Computed values

r²SCAN+rVV10 run on (101) surface of α-cristobalite SiO₂ with 4.9 Q³ silanols/nm², band of the symmetric N-C stretch of CH3 bonded to N (3 modes per cell) at the reacting site after the step O-H* + HfCp(NMe2)3 → O-Hf(NMe2)3* + CpH, 1.6 nm² surface cell (remark: such values missed their lab check in r2SCAN+rVV10; the product may have lower forms) finished: harmonic wavenumber (intensity-weighted mean) = 966 cm-1, harmonic wavenumber with D in place of H = 833 cm-1
r²SCAN+rVV10 run on NH₂/NH-terminated β-Si₃N₄(0001) (6.0 NH₂ nm⁻², 6.0 NH nm⁻²), band of the Si-N stretch of NH2 bonded to Si (mixed with the motion of the slab's own bonds; 4 modes per cell) at the reacting site before the step N-H* + HfCl4 → N-HfCl3* + HCl, 1.5 nm² surface cell (remark: such values missed their lab check in r2SCAN+rVV10) finished: harmonic wavenumber (intensity-weighted mean) = 836 cm-1, harmonic wavenumber with D in place of H = 793 cm-1